With r2SCAN+rVV10, we obtain for tetragonal (P42/nmc) ZrO2 doped with 6.25 at.% Ti (cation basis) (-2% biaxial strain relative to the polar phase's (111) plane, lowest-energy orientation for this phase, one Zr30Ti2O64 SQS cell) an effective coordination number around Ti of 4.1, a mean bond distance of Ti to its bonded neighbours of 1.877 Å, an effective coordination number around Zr of 6.5, a mean bond distance of Zr to its bonded neighbours of 2.142 Å, an effective coordination number around O of 3.2 and a mean bond distance of O to its bonded neighbours of 2.122 Å.
With r2SCAN+rVV10, we obtain for Ti-substituted Hf0.5Zr0.5O2 (monoclinic, P21/c) with a Ti cation fraction of 6.25% (+2% biaxial strain relative to the polar phase's (001) plane, lowest-energy orientation for this phase, one Hf15Zr15Ti2O64 SQS cell) an effective coordination number around Ti of 5.5, a mean bond distance of Ti to its bonded neighbours of 1.996 Å, an effective coordination number around Hf of 6.7, a mean bond distance of Hf to its bonded neighbours of 2.124 Å, an effective coordination number around Zr of 6.7 and a mean bond distance of Zr to its bonded neighbours of 2.134 Å.